TaV2 (I4/mmm), with the lattice vectors of ZrV2; DFT (r2SCAN); mean distance to the nearest neighbour: 2.718 Å; mean distance from the Ta site to its 14 nearest neighbours: 2.991 Å
RuIn3 (P42/mnm), +2% biaxial strain in the (110) plane; PET-OMAD-S+D3(BJ) (machine-learned potential); lowest optical phonon at the zone centre (negative if imaginary): 47.83 cm⁻¹
AgGa2PTe2 (I-4m2); SevenNet-0 (machine-learned potential); volume: 27.4 Å³ per atom
KNaBa2Br6 (R3), +1.5% biaxial strain in the (0001) plane, other dimensions held; optPBE-vdW; energy relative to the unstrained cell: 1.922 meV/atom; mean in-plane stress, positive in tension: 0.539 GPa
BaCaMg (P4/nmm); DFT (PBEsol); bulk modulus: 16 GPa
CuInZrSe3 (P21/m); DFT (PBEsol); shear modulus (Hill average): 24.92 GPa; Young's modulus (Hill average): 61.58 GPa; Poisson's ratio (Hill average): 0.236; longitudinal speed of sound in a polycrystal: 3.446 km/s; transverse speed of sound in a polycrystal: 2.027 km/s; elastic Debye temperature: 234.8 K
CSn2 (Fm-3m); DFT (LDA); lowest optical phonon at the zone centre (negative if imaginary): -156.8 cm⁻¹
cubic perovskite KO3Ta; r²SCAN+D3(BJ); static dielectric constant: 529.0; vs measured: static permittivity = 242 (298 K, at 200 kHz)
AlSr (Cmcm); DFT (PBEsol); transverse speed of sound in a polycrystal: 2.256 km/s; elastic Debye temperature: 234.5 K
CdCuGaTe3 (Cm); MACE-MPA-0 (machine-learned potential); volume: 31.0 Å³ per atom
Nb3Ta4 (P6/mmm), -3.6% equibiaxial strain in (0001); hybrid DFT (HSE06); volume: 17.6 Å³ per atom
CSi (C2/m), under uniaxial strain of -1.2% in the [100] direction; DFT (PBEsol); lowest optical phonon at the zone centre (negative if imaginary): 212.4 cm⁻¹
H4S3SeSr2 (Cm); GW (G₀W₀@r²SCAN); calculated band gap: 5.57 eV
AgCu3Pt (R3m), with the lattice vectors of NiAgCu3; MACE-MPA-0 (machine-learned potential); lowest optical phonon at the zone centre (negative if imaginary): 51.48 cm⁻¹
Ba2MgCdZn2Se6 (C2/m), -0.8% biaxial strain in the (010) plane; DFT (PBEsol); lowest optical phonon at the zone centre (negative if imaginary): 38.61 cm⁻¹; mean electronic relative permittivity: 7.171; long-wavelength refractive index (mean over directions): 2.678
CrGa2 (P6/mmm); DFT (PBEsol); magnetic moment: 0.92 μB per atom
Cl2PtS2 (C2/m), +2.4% [010] uniaxial strain, lateral dimensions fixed; HSE06+D3; calculated band gap: 1.10 eV
HgMg3S3Te (Pmm2); DFT (PBEsol); volume: 25.4 Å³ per atom
Ga2SSb2SeTe4 (P2/m); rVV10 (remark: without LO-TO splitting); highest zone-center phonon: 194 cm⁻¹
Pt2Se4Te2Ti (P-3m1), +2% [11-20] uniaxial strain, lateral dimensions fixed; DFT (LDA); magnetic moment: 0.02 μB per atom
Br2ClHRb4 (P2/m), under uniaxial strain of -3% in the [001] direction; hybrid DFT (HSE06); calculated band gap: 4.51 eV
AgCl4In (I-4), external pressure of 3 GPa; DFT (PBEsol); volume: 24.2 Å³ per atom
AlGaIn2N2Sb2 (Pm); DFT (PBEsol); elastic Debye temperature: 187.0 K
Bi2O2Se (I4/mmm), +1.5% [001] uniaxial strain, lateral dimensions fixed; TM; calculated band gap: 0.58 eV